Computed values

With r²SCAN, we obtain for HgMo6S8 Chevrel phase a density of 6.11 g/cm³, an energy above competing phases of 37 meV/atom, a cohesive energy of 4.60 eV/atom and a states at Fermi level of 0.55 per eV per atom.
Calculations on NbGe in Pnma, No. 62 with r²SCAN yield a density of 8.24 g/cm³, a cohesive energy of 5.43 eV/atom and a states at Fermi level of 0.74 per eV per atom.
With r²SCAN+rVV10, we obtain for Rb2BaSnTe4 in P2_1/c, No. 14 a density of 4.66 g/cm³, an energy above competing phases of 7 meV/atom and a cohesive energy of 3.33 eV/atom.
Calculations on BaSr3Mn4O12 in R-3m, No. 166 with r²SCAN+U yield a density of 6.02 g/cm³ and an energy above competing phases of 72 meV/atom.
Calculations on AgAlSi2As4 in I-4, No. 82 with r²SCAN yield a density of 4.57 g/cm³, an energy above competing phases of 53 meV/atom and a cohesive energy of 3.59 eV/atom.
With r²SCAN, we obtain for GdFeNi in Imma a density of 9.26 g/cm³, an energy above competing phases of 65 meV/atom, a cohesive energy of 4.59 eV/atom and a states at Fermi level of 0.71 per eV per atom.
With r²SCAN+rVV10, we obtain for Sr3YBi3 in P2_13, No. 198 a density of 6.69 g/cm³, an energy above competing phases of -6 meV/atom and a cohesive energy of 3.67 eV/atom.
With r²SCAN, we obtain for 3C-germanium carbide a density of 5.90 g/cm³, an energy above competing phases of 368 meV/atom and a cohesive energy of 5.38 eV/atom.
Calculations on RbBa3Ca12Nb16O48 in Pm, No. 6 with r²SCAN yield a density of 5.30 g/cm³, an energy above competing phases of 65 meV/atom, a cohesive energy of 6.42 eV/atom and a states at Fermi level of 0.30 per eV per atom.
Calculations on MoTc6C in P2_1, No. 4 with r²SCAN yield a density of 10.76 g/cm³, an energy above competing phases of 4 meV/atom, a cohesive energy of 6.39 eV/atom and a states at Fermi level of 0.64 per eV per atom.
With r²SCAN+rVV10, we obtain for LiW2O4Br5 in P-1, No. 2 a density of 5.23 g/cm³, an energy above competing phases of 28 meV/atom and a cohesive energy of 4.66 eV/atom.
With r²SCAN, we obtain for Rb4Zn6Ga4SnSb12 in I-43m, No. 217 a density of 5.58 g/cm³, an energy above competing phases of -2 meV/atom and a cohesive energy of 2.43 eV/atom.